Compound & Symmetry & Case & Theory & Calculated band gap [eV] \\
\hline
Pd9Ni2Au & P4/mmm & at 12 GPa & mBEEF & 0.0 \\
Mg$_6$PbO$_8$ & Fm-3m & - & DFT (r2SCAN) & 2.9 \\
Cs2CaZn2S4 & C2/m & on the lattice of Cs2CaCd2S4 & GW (G0W0@r2SCAN) & 4.0 \\
Ge2SSeSn2Te2 & Pm, no. 6 & pressurized to 3 GPa & hybrid DFT (HSE06) & 0.3 \\
Cs$_2$UO$_2$Cl$_4$ & C2/m & - & hybrid DFT (HSE06) & 4.2 \\
TaRuCoGa & F-43m & -2% (111) biaxial strain & HISS & 0.0 \\
FeSi5 & I4/mcm & on the lattice of FeGa5 & hybrid DFT (HSE06) & 0.0 \\
Pt$_5$CuP & P4/mmm & - & SCAN & 0.0 \\
TiPd2 & I4/mmm & at 10 GPa & DFT-LDA & 0.0 \\
ZrIrNiSn & R3m & uniaxial strain ε = +2.4% along [11-20] & DFT (PBEsol) & 0.0 \\
Zr3NiO & Cmcm & +1.5% biaxial strain in the (010) plane & PBEsol+DMFT & 0.0 \\
CoPtNi$_2$Si$_4$ & Pm & uniaxial strain ε = -1% along [100] & DFT (r2SCAN) & 0.0 \\